Simulation summary

We ran binary-encounter-Bethe (BEB) theory on Hartree-Fock orbitals with an ωB97M-V threshold on gaseous Co(NMe2)2 (name: bis(dimethylamido)cobalt) (remark: not checked against measurements; its ionization threshold is unsure; Hartree-Fock's electronic state may differ from DFT's) and found that its ionization rate constant K_iz for Maxwellian electrons at T_e = 2 eV is 7.6e-16 m³/s, its ionization rate constant K_iz for Maxwellian electrons at T_e = 3 eV is 4.6e-15 m³/s, its ionization rate constant K_iz for Maxwellian electrons at T_e = 5 eV is 2.6e-14 m³/s and its ionization rate constant K_iz for Maxwellian electrons at T_e = 10 eV is 1.3e-13 m³/s.
When an In atom (bonded to 5 O; 3.98 Å from the defect) at an O vacancy (charge 0; the missing O was bonded to 1 In, 1 Ga and 1 Zn; nearest metals Zn at 1.4 Å, Ga at 1.7 Å, In at 1.9 Å, Zn at 2.8 Å and Zn at 3.4 Å) in reduced-density amorphous InGaZnO4 (ρ = 5.53 g cm⁻³) is calculated with r2SCAN (remark: such values missed their lab check, which had only other elements; a learned potential made the glass), the ¹¹⁵In nuclear quadrupole coupling constant (C_Q) is -255 MHz and the quadrupolar asymmetry is 0.41.